Computed values

RbNaO (P4/nmm)
functional: rev-vdW-DF2
calculated band-gap energy: 2.19 eV

Ag₂SnBr₂F₄ (I4/mmm)
functional: DFT-HSE06
calculated band-gap energy: 1.33 eV

K₂SnBr₆ (P2₁/c)
functional: DFT-PBE
calculated band-gap energy: 1.81 eV

Fe₂Mo₃O₁₂ (Pm)
functional: r2SCAN+U
calculated band-gap energy: 2.74 eV

Cr₂UO₆ (P3̄1m)
functional: r2SCAN+rVV10
calculated band-gap energy: 0.88 eV

Ba2AlH7 (C2/c)
functional: DFT-HSE06
calculated band-gap energy: 4.00 eV

RbLiBr₂ (I4̄2d)
functional: DFT-r2SCAN
calculated band-gap energy: 4.67 eV

MnVO₂ (R3̄m)
functional: r2SCAN+U
calculated band-gap energy: 1.42 eV